Calculated properties

Crystal & Case & Functional & Remark & Result \\
\hline
amorphous SiO2 with 4.1 OH per nm² & etch step (*O)2Si(OH)2 + H2O(g) → (*O)Si(OH)3 + *OH (H2O breaking the Si-O back bond), at a site where one Si atom starts bonded to O at 1.60, O at 1.63, O at 1.64, O at 1.64 Å, 1.45 nm² cell & transition-state theory on r²SCAN+rVV10 & this method missed its lab check on barriers; a higher saddle may lie on the way; one patch of a glass that a learned potential made; one site of one small amorphous model; the surface is metastable, as it has a lower form & log10 of the reaction rate per free site (s⁻¹) from the gas at 1 Torr and 25 °C -9.3; log10 of the reaction rate per free site (s⁻¹) from the gas at 1 Torr and 250 °C -4.5; log10 of the reaction rate per free site (s⁻¹) from the gas at 1 Torr and 600 °C -1.9; log10 of the rate coefficient in s⁻¹ for crossing the activation barrier from the adsorbed state, 25 °C -8.7; log10 of the rate coefficient in s⁻¹ for crossing the activation barrier from the adsorbed state, 250 °C 0.1; log10 of the rate coefficient in s⁻¹ for crossing the activation barrier from the adsorbed state, 600 °C 4.8 \\
Si(001)-(2×1):H & reaction SnCl2(g) + H* → SnHCl2* (insertion in a surface bond) at a surface Ge atom next to Si, 2.36 nm² supercell & transition-state theory on rev-vdW-DF2//r²SCAN+rVV10 & not checked against measurements & log10 of the reaction rate per free site (s⁻¹) from the gas phase at 1 Torr and 400 °C -4.7; log10 of the reaction rate per free site (s⁻¹) from the gas phase at 1 Torr and 600 °C -3.2; log10 of the reaction rate per free site (s⁻¹) from the gas phase at 1 Torr and 800 °C -2.2; log10 of the reaction rate per free site (s⁻¹) from the gas phase at 1 Torr and 1000 °C -1.5; log10(k_f/s⁻¹) at 400 °C starting from the adsorbed pre-reaction complex 2.4; log10(k_f/s⁻¹) at 600 °C starting from the adsorbed pre-reaction complex 4.7 \\
Si(100)-(2×1) with one OH and one H on each dimer, all OH on the same side of the dimer row & etch step (*Si)2(*SiH)Si(OH) + HCl(g) → (*Si)2SiCl(OH) + *SiH2 (HCl breaking the Si-Si dimer bond), 1.18 nm² surface cell & transition-state theory on ωB97M-V//r²SCAN+rVV10 & r2SCAN+rVV10 missed its lab check on barriers & log10 of the reaction rate per free site (s⁻¹) from the gas at 1 Torr and 25 °C -10.3; log10 of the reaction rate per free site (s⁻¹) from the gas at 1 Torr and 250 °C -4.8; log10 of the reaction rate per free site (s⁻¹) from the gas at 1 Torr and 600 °C -1.8; log10 of the rate coefficient in s⁻¹ for crossing the activation barrier from the adsorbed state, 25 °C -6.9; log10 of the rate coefficient in s⁻¹ for crossing the activation barrier from the adsorbed state, 250 °C 1.5; log10 of the rate coefficient in s⁻¹ for crossing the activation barrier from the adsorbed state, 600 °C 6.0 \\
H-Ge(111) surface with each top Ge atom singly terminated & etch step (*Ge)3GeH + HF(g) → (*Ge)2GeHF + *GeH (HF breaking the Ge-Ge back bond), 1.25 nm² surface cell & transition-state theory on RPBE//r²SCAN+rVV10 & r2SCAN+rVV10 missed its lab check on barriers & log10 of the reaction rate per free site in s⁻¹ from the gas phase at 1 Torr and 25 °C -30.4; log10 of the reaction rate per free site in s⁻¹ from the gas phase at 1 Torr and 250 °C -16.0; log10 of the reaction rate per free site in s⁻¹ from the gas phase at 1 Torr and 600 °C -8.2 \\